First-principles data

| formula | method | result |
|---|---|---|
| Br substituting for one Cu atom at a depth of 2.5 Å in Cu(110) | rev-vdW-DF2 | perpendicular height of bromine measured from the outermost atoms of the clean surface -2.51 Å; off-centre displacement of the bromine atom 0.03 Å; r(Br–nearest Cu) 2.59 Å; Bader effective charge of Br -0.38 e; maximum displacement of the host atoms 0.29 Å |
| Br substituting for one Ta atom at a depth of 2.2 Å in Ta(110) | rev-vdW-DF2 | perpendicular height of bromine measured from the outermost atoms of the clean surface -2.70 Å; off-centre displacement of the bromine atom 0.46 Å; r(Br–nearest Ta) 2.62 Å; Bader effective charge of Br -0.78 e; maximum displacement of the host atoms 0.14 Å |